Simulation summary

At the DFT-PBEsol level, monoclinic ordered LiBS₀.₅TeSe₀.₅ (C2, no. 5) shows a formation energy of -0.43 eV/atom.
At the DFT-PBEsol level, Ir (ε_[111] = -2.25%, uniaxial) shows a resistivity times mean free path, ρλ (in the basal plane) of 3.592 10⁻¹⁶ Ω m², a resistivity times mean free path, ρλ (along c) of 3.824 10⁻¹⁶ Ω m², an energy relative to the unstrained cell of 15.34 meV/atom and a uniaxial stress, positive in tension of -15.97 GPa.